Computed values

DFT-PBEsol predicts that hexagonal Hf3IrAu2Al3 [P-62m, no. 189] (at 4 GPa) has a volume of 17.1 Å³ per atom.

OFR2 predicts that orthorhombic SrGe2Se3 [Immm, no. 71] has a computed band gap of 0.86 eV.

HSE06+BSE gives trigonal CsFeO6I [P312, no. 149] (at 5 GPa) a binding energy of the lowest direct exciton of 2.238 eV and an energy of the lowest bright exciton of 2.453 eV.

DFT (LDA) predicts that tetragonal RuNi6Cu [P4/mmm, no. 123] (remark: doubtful: it includes the strain energy of another functional's geometry) has a formation energy of 0.07 eV per atom.

DFT (r2SCAN) predicts that PbZrO3 [R-3] (+1.5% uniaxial strain along [0001]) has a mean transverse strain of -0.126 %.

r²SCAN+D3(BJ)-ATM gives monoclinic CH7P7O4 [Pc, no. 7] (+2% biaxial strain in the (100) plane, other dimensions held) a hole mass (harmonic mean over directions) of 1.524 m_e.

DFT (LDA) gives trigonal Pd2Zn3 [P-3m1, no. 164] (+2% biaxial strain in the (0001) plane) a computed band gap of 0.00 eV.

DFT-PBEsol predicts that orthorhombic FePt2Zn [Pmmm, no. 47] (spins parallel) has a volume of 13.8 Å³ per atom.

DFT-PBEsol gives orthorhombic Mg3Pt3Zn2 [Immm, no. 71] a volume of 15.0 Å³ per atom.

rVV10 gives monoclinic BiAs5S2Te7 [Cm, no. 8] a mean distance from the As site to its first shell of neighbours of 2.906 Å.

MS-PBEl gives tetragonal CuRuAl2 [P4/mmm, no. 123] a density of states within about 0.4 eV of the Fermi level of 0.422 states/eV per atom.

DFT (r2SCAN) gives orthorhombic lithium tetraselenophosphate [Pmn2_1, no. 31] (-2.4% biaxial strain in the (010) plane) (remark: doubtful) a hole mass (harmonic mean over directions) of 1.392 m_e.